DFT results

Q: What does r2SCAN+rVV10 give for the reaction In-O-H* + Zr(NMe2)4 → In-O-Zr(NMe2)3* + HNMe2 (next cycle's ligand exchange; following O-H* + InMe3 → O-InMe2* + CH4 and then O-InMe2* + H2O → O-InMe(OH)* + CH4 and then O-InMe(OH)* + H2O → O-In(OH)2* + CH4; the grafted In is bonded to one O and one OH of the surface) on (101)-oriented alpha-cristobalite SiO2 with a silanol number of 4.9 OH/nm2 (all single silanols) (1.63 nm² cell) (remark: the starting surface has a lower form)?
A: The product bond length r(Zr–O) for the newly formed bond is 1.91 Å.